LaYPdCu in F-43m by r2SCAN meta-GGA → average net Bader charge per La atom 1.29 e, average net Bader charge per Y atom 1.57 e, average net Bader charge per Pd atom -1.70 e, average net Bader charge per Cu atom -1.16 e
Al$_{6}$CoGe$_{2}$ in P$\bar{6}$2m, #189 by r2SCAN meta-GGA → average net Bader charge per Co atom -4.70 e, average net Bader charge per Al atom 1.53 e, average net Bader charge per Ge atom -2.24 e
In$_{2}$YBa$_{3}$O$_{6}$ in P$\bar{3}$m1, #164 by r2SCAN meta-GGA → average net Bader charge per Ba atom 1.52 e, average net Bader charge per Y atom 2.18 e, average net Bader charge per In atom 0.85 e, average net Bader charge per O atom -1.40 e
Cu$_{2}$O$_{2}$F in I4/mmm, #139 by r2SCAN meta-GGA → average net Bader charge per Cu atom 1.38 e, average net Bader charge per O atom -1.03 e, average net Bader charge per F atom -0.70 e
RhMo$_{3}$B$_{3}$ in Cmcm, #63 by r2SCAN meta-GGA → average net Bader charge per Mo atom 0.83 e, average net Bader charge per Rh atom -0.66 e, average net Bader charge per B atom -0.61 e
HgLu$_{2}$S$_{4}$ in Fd$\bar{3}$m, #227 by r2SCAN meta-GGA → average net Bader charge per Lu atom 2.00 e, average net Bader charge per Hg atom 0.69 e, average net Bader charge per S atom -1.17 e
Hf$_{2}$LaF$_{11}$ in Ibam, #72 by r2SCAN meta-GGA → average net Bader charge per La atom 2.45 e, average net Bader charge per Hf atom 2.95 e, average net Bader charge per F atom -0.76 e
Ti4ZnSnC2 in P-6m2 by r2SCAN meta-GGA → average net Bader charge per Ti atom 1.49 e, average net Bader charge per Zn atom -0.90 e, average net Bader charge per Sn atom -0.87 e, average net Bader charge per C atom -2.10 e
Ga$_{3}$Ir$_{4}$MnLa$_{2}$ in P$\bar{4}$m2, #115 by r2SCAN meta-GGA → average net Bader charge per La atom 1.66 e, average net Bader charge per Mn atom 0.72 e, average net Bader charge per Ir atom -1.31 e, average net Bader charge per Ga atom 0.40 e
CoFe$_{3}$V$_{2}$P$_{6}$O$_{24}$ in P1, #1 by r2SCAN+U → average net Bader charge per Co atom 1.86 e, average net Bader charge per Fe atom 2.04 e, average net Bader charge per V atom 2.08 e, average net Bader charge per P atom 3.90 e, average net Bader charge per O atom -1.48 e
K2(AsF6)F2 in C2/m by r2SCAN meta-GGA → average net Bader charge per K atom 0.92 e, average net Bader charge per As atom 3.28 e, average net Bader charge per F atom -0.64 e
ludwigite-type Ni$_{2}$CrO$_{5}$B by r2SCAN+U → average net Bader charge per Ni atom 1.35 e, average net Bader charge per Cr atom 1.87 e, average net Bader charge per B atom 2.41 e, average net Bader charge per O atom -1.39 e
Al$_{2}$RhCr in Fm$\bar{3}$m, #225 by r2SCAN meta-GGA → average net Bader charge per Cr atom 0.06 e, average net Bader charge per Rh atom -3.29 e, average net Bader charge per Al atom 1.62 e
IrMn$_{4}$Zr$_{5}$ in P4/mmm, #123 by r2SCAN meta-GGA → average net Bader charge per Zr atom 0.93 e, average net Bader charge per Mn atom -0.73 e, average net Bader charge per Ir atom -1.74 e
ZrCrSr$_{2}$O$_{6}$ in I4/m, #87 by r2SCAN+U → average net Bader charge per Sr atom 1.62 e, average net Bader charge per Cr atom 2.12 e, average net Bader charge per Zr atom 2.60 e, average net Bader charge per O atom -1.33 e
Zn$_{8}$Cu$_{3}$Sr$_{3}$ in Immm, #71 by r2SCAN meta-GGA → average net Bader charge per Sr atom 1.35 e, average net Bader charge per Cu atom -0.47 e, average net Bader charge per Zn atom -0.33 e
PaNaSe$_{2}$ in R$\bar{3}$m, #166 by r2SCAN+rVV10 → average net Bader charge per Na atom 0.86 e, average net Bader charge per Pa atom 1.82 e, average net Bader charge per Se atom -1.34 e
SnInCu$_{2}$ in Amm2, #38 by r2SCAN meta-GGA → average net Bader charge per Cu atom -0.30 e, average net Bader charge per In atom 0.38 e, average net Bader charge per Sn atom 0.23 e
In$_{8}$CuMg$_{2}$ in P4/mmm, #123 by r2SCAN meta-GGA → average net Bader charge per Mg atom 1.44 e, average net Bader charge per Cu atom -0.35 e, average net Bader charge per In atom -0.32 e
Ag$_{2}$Pt$_{2}$La$_{3}$Ge$_{4}$ in Immm, #71 by r2SCAN meta-GGA → average net Bader charge per La atom 1.64 e, average net Bader charge per Pt atom -1.33 e, average net Bader charge per Ag atom -0.29 e, average net Bader charge per Ge atom -0.42 e
ScZrRu in Cmcm by r2SCAN meta-GGA → average net Bader charge per Sc atom 1.48 e, average net Bader charge per Zr atom 0.49 e, average net Bader charge per Ru atom -1.97 e
Rh4PdPt4 in I4/mmm by r2SCAN meta-GGA → average net Bader charge per Rh atom 0.19 e, average net Bader charge per Pd atom 0.03 e, average net Bader charge per Pt atom -0.20 e
Sr3Rh7Ga2 in R-3m by r2SCAN meta-GGA → average net Bader charge per Sr atom 1.32 e, average net Bader charge per Rh atom -0.68 e, average net Bader charge per Ga atom 0.41 e
GaPd$_{2}$Sm in Pnma, #62 by r2SCAN meta-GGA → average net Bader charge per Sm atom 1.59 e, average net Bader charge per Pd atom -0.86 e, average net Bader charge per Ga atom 0.13 e